Computed values

* ScAl2Si (I-4m2): PBEsol+SOC V/N 16.2 Å^3/atom
* GeBi2S4 (R-3m, no. 166): rVV10 V/N 25.2 Å^3/atom